First-principles data

Compound	Space group	Method	Result
Nb<sub>2</sub>Co<sub>3</sub>Ga	P6<sub>3</sub>/mmc	r²SCAN	electrons per atom (filled shells, Ga 4p) 2.7; band centre from the Fermi level (filled shells, Ga 4p) -3.42 eV
Ba<sub>2</sub>EuI<sub>6</sub>	P-62m	r2SCAN+rVV10	electrons per atom (filled shells, Ba 5p) 6.0; band centre from the valence band top (filled shells, Ba 5p) -14.77 eV; electrons per atom (filled shells, Eu 5d) 1.3; electrons per atom (filled shells, Eu 4f) 7.0; band centre from the valence band top (filled shells, Eu 4f) -0.04 eV; electrons per atom (filled shells, I 5p) 5.6
CsPuI6	P-1	r2SCAN+U	electrons per atom (filled shells, Cs 5p) 6.0; band centre from the valence band top (filled shells, Cs 5p) -7.63 eV; electrons per atom (filled shells, Pu 6d) 2.4; electrons per atom (filled shells, Pu 5f) 5.1; band centre from the valence band top (filled shells, Pu 5f) -1.92 eV; electrons per atom (filled shells, I 5p) 5.2
Cd(SeH)Br	C2/m	r2SCAN+rVV10	electrons per atom (filled shells, Br 4p) 5.6; band centre from the valence band top (filled shells, Br 4p) -1.87 eV
SrPd<sub>2</sub>In<sub>2</sub>	C2/m	r²SCAN	electrons per atom (filled shells, Pd 4d) 9.4; band centre from the Fermi level (filled shells, Pd 4d) -2.91 eV; electrons per atom (filled shells, In 5s) 1.3; band centre from the Fermi level (filled shells, In 5s) -5.78 eV; electrons per atom (filled shells, In 5p) 2.3; band centre from the Fermi level (filled shells, In 5p) -2.42 eV
copper(II) phosphate (Cu<sub>3</sub>(PO<sub>4</sub>)<sub>2</sub>)	P-1	r²SCAN	electrons per atom (filled shells, Cu 3d) 9.2; band centre from the valence band top (filled shells, Cu 3d) -2.13 eV; electrons per atom (filled shells, P 3p) 1.1; band centre from the valence band top (filled shells, P 3p) -6.14 eV; electrons per atom (filled shells, O 2p) 5.1; band centre from the valence band top (filled shells, O 2p) -4.02 eV
NpMn<sub>2</sub>Si<sub>2</sub>	I4/mmm	r²SCAN	electrons per atom (filled shells, Si 3p) 3.1; band centre from the Fermi level (filled shells, Si 3p) -3.21 eV
C<sub>16</sub>H<sub>22</sub>CdN<sub>4</sub>O<sub>8</sub>	P-1	r2SCAN+rVV10	electrons per atom (filled shells, C 2p) 2.7; band centre from the valence band top (filled shells, C 2p) -5.09 eV; electrons per atom (filled shells, O 2p) 4.9; band centre from the valence band top (filled shells, O 2p) -3.24 eV
Eu2OsH6	Fm-3m	r²SCAN	electrons per atom (filled shells, Eu 5d) 1.3; band centre from the valence band top (filled shells, Eu 5d) -4.92 eV; electrons per atom (filled shells, Eu 4f) 6.9; band centre from the valence band top (filled shells, Eu 4f) -0.15 eV; electrons per atom (filled shells, Os 5d) 7.2; band centre from the valence band top (filled shells, Os 5d) -3.54 eV
monoclinic C₁₁H₁₀AgN₃O₃	P2/c, No. 13	r2SCAN+rVV10	electrons per atom (filled shells, N 2p) 3.0; band centre from the valence band top (filled shells, N 2p) -5.71 eV; electrons per atom (filled shells, H 1s) 0.7; band centre from the valence band top (filled shells, H 1s) -6.17 eV
Ho2Be2GeO7	P-421m	r²SCAN	electrons per atom (filled shells, Ho 5d) 1.1; band centre from the valence band top (filled shells, Ho 5d) -2.28 eV; electrons per atom (filled shells, Ge 4s) 0.5; band centre from the valence band top (filled shells, Ge 4s) -7.14 eV; electrons per atom (filled shells, Ge 4p) 1.0; band centre from the valence band top (filled shells, Ge 4p) -4.31 eV
TlTbSe<sub>2</sub>	R-3m	r2SCAN+rVV10	electrons per atom (filled shells, Tl 6s) 1.9; band centre from the valence band top (filled shells, Tl 6s) -4.98 eV; electrons per atom (filled shells, Tl 6p) 0.9; electrons per atom (filled shells, Tb 5d) 1.8; electrons per atom (filled shells, Se 4p) 4.6; band centre from the valence band top (filled shells, Se 4p) -2.70 eV
Ir<sub>2</sub>FeAl	P4/mmm	r²SCAN	electrons per atom (filled shells, Ir 5d) 8.2; band centre from the Fermi level (filled shells, Ir 5d) -3.70 eV; electrons per atom (filled shells, Fe 3d) 6.4; band centre from the Fermi level (filled shells, Fe 3d) -4.19 eV; electrons per atom (filled shells, Al 3p) 2.3; band centre from the Fermi level (filled shells, Al 3p) -5.19 eV
Ba<sub>4</sub>SnI<sub>4</sub>	C2/m	r2SCAN+rVV10	electrons per atom (filled shells, Ba 5p) 6.0; band centre from the valence band top (filled shells, Ba 5p) -14.43 eV; electrons per atom (filled shells, Sn 5s) 1.7; band centre from the valence band top (filled shells, Sn 5s) -5.99 eV; electrons per atom (filled shells, Sn 5p) 4.6; band centre from the valence band top (filled shells, Sn 5p) -0.54 eV
CuCdCr<sub>4</sub>O<sub>8</sub>	I-4m2	r2SCAN+U	electrons per atom (filled shells, O 2p) 5.1; band centre from the valence band top (filled shells, O 2p) -3.66 eV
lanthanum titanium oxynitride (LaTiO<sub>2</sub>N)	P2<sub>1</sub>	r²SCAN	electrons per atom (filled shells, La 5d) 1.2; band centre from the valence band top (filled shells, La 5d) -3.24 eV; electrons per atom (filled shells, La 4f) 0.2; band centre from the valence band top (filled shells, La 4f) -2.18 eV; electrons per atom (filled shells, Ti 3d) 2.0; band centre from the valence band top (filled shells, Ti 3d) -3.35 eV
Bi<sub>5</sub>MnFe<sub>4</sub>O<sub>15</sub>	P1	r2SCAN+U	electrons per atom (filled shells, Fe 3d) 5.7; band centre from the valence band top (filled shells, Fe 3d) -5.99 eV; electrons per atom (filled shells, O 2p) 5.1; band centre from the valence band top (filled shells, O 2p) -3.14 eV
Mg3PtAg2	P4/mmm	r²SCAN	electrons per atom (filled shells, Pt 5d) 9.5; band centre from the Fermi level (filled shells, Pt 5d) -3.29 eV; electrons per atom (filled shells, Ag 4d) 9.9; band centre from the Fermi level (filled shells, Ag 4d) -5.38 eV
Sc3B4	Immm	r²SCAN	electrons per atom (filled shells, Sc 3d) 1.8; band centre from the Fermi level (filled shells, Sc 3d) -2.01 eV; electrons per atom (filled shells, B 2p) 2.6; band centre from the Fermi level (filled shells, B 2p) -3.23 eV
SrMo<sub>2</sub>O<sub>4</sub>(AsO<sub>4</sub>)<sub>2</sub>	P2<sub>1</sub>/c	r²SCAN	electrons per atom (filled shells, O 2p) 4.8; band centre from the valence band top (filled shells, O 2p) -2.22 eV
Ba<sub>4</sub>Pt<sub>2</sub>Br	R-3m	r2SCAN+rVV10	electrons per atom (filled shells, Ba 5p) 6.0; band centre from the Fermi level (filled shells, Ba 5p) -14.16 eV; electrons per atom (filled shells, Pt 5d) 9.5; band centre from the Fermi level (filled shells, Pt 5d) -2.97 eV; electrons per atom (filled shells, Br 4p) 5.8; band centre from the Fermi level (filled shells, Br 4p) -5.46 eV
Ag<sub>5</sub>Se<sub>2</sub>F<sub>2</sub>	C2/m	r²SCAN	electrons per atom (filled shells, Ag 4d) 9.8; band centre from the Fermi level (filled shells, Ag 4d) -3.57 eV; electrons per atom (filled shells, Se 4p) 4.7; band centre from the Fermi level (filled shells, Se 4p) -3.21 eV; electrons per atom (filled shells, F 2p) 5.7; band centre from the Fermi level (filled shells, F 2p) -4.33 eV
VCoNiRh	Pmmm	r²SCAN	electrons per atom (filled shells, Rh 4d) 8.3; band centre from the Fermi level (filled shells, Rh 4d) -3.65 eV
HfNbSi	P4/nmm	r²SCAN	electrons per atom (filled shells, Hf 5d) 3.1; band centre from the Fermi level (filled shells, Hf 5d) -2.09 eV; electrons per atom (filled shells, Nb 4d) 4.3; band centre from the Fermi level (filled shells, Nb 4d) -2.28 eV; electrons per atom (filled shells, Si 3p) 3.0; band centre from the Fermi level (filled shells, Si 3p) -3.15 eV